DFT results

rhombohedral ordered Ga0.5Al0.5Sb in No. 160, (11-20) surface, film 6.5 angstroms in thickness by DFT (LDA) -> surface formation energy 0.70 J m-2
NaCl-type ScS, (110) surface, film 9.1 angstroms in thickness by DFT (LDA) (remark: doubtful: it includes the strain energy of another functional's geometry) -> surface formation energy 1.30 J m-2
tetragonal LaYV2O8 in No. 119, (100) surface, film 7.3 angstroms in thickness by PET-MAD-S 1.6 (machine-learned potential) -> surface formation energy 0.55 J m-2
orthorhombic Mo2CoNi in No. 47, (110) surface, film 4.3 angstroms in thickness by DFT (PBEsol) (remark: doubtful: it includes the strain energy of another functional's geometry) -> surface formation energy 2.72 J m-2
ZrTiSi4 in P2/c, (001) surface, 8.5 Å film by vdW-DF-C09 (remark: doubtful: it includes the strain energy of another functional's geometry) -> surface formation energy 2.49 J m-2
monoclinic BaSe2 in No. 15, (010) surface, film 12.0 angstroms in thickness by DFT (PBE) (remark: doubtful: it includes the strain energy of another functional's geometry) -> surface formation energy 0.59 J m-2
tetragonal Li2CaSiO4 in No. 121, (100) surface, film 10.0 angstroms in thickness by DFT (PBEsol) -> surface formation energy 1.03 J m-2
alpha-NiS, (10-10) surface, film 9.0 angstroms in thickness by DFT (r2SCAN) (remark: doubtful: it includes the strain energy of another functional's geometry) -> surface formation energy 0.61 J m-2
rhombohedral Hg4ZnSeTe4 in No. 160, (11-20) surface, film 4.5 angstroms in thickness by DFT (r2SCAN) (remark: doubtful: it includes the strain energy of another functional's geometry) -> surface formation energy 0.12 J m-2
tetragonal TaZrCu in No. 107, (100) surface, film 7.2 angstroms in thickness by DFT (PBEsol) -> surface formation energy 2.27 J m-2
orthorhombic TaW3 in No. 65, (010) surface, film 6.8 angstroms in thickness by EAM (force field) -> surface formation energy 2.40 J m-2
orthorhombic FeCoB2 in No. 31, (100) surface, film 7.5 angstroms in thickness by MACE-MPA-0 (machine-learned potential) -> surface formation energy 2.74 J m-2